First-principles data

PdIn2 (Fm-3m)
functional: HSE06
bulk modulus B: 86 GPa

Mg3Zr (P4/mmm)
functional: r2SCAN
bulk modulus B: 54 GPa

AgNiTe (F-43m)
functional: PET-OMat-S (machine-learned potential)
bulk modulus B: 87 GPa

AsCaS3 (R-3)
functional: LDA
bulk modulus B: 30 GPa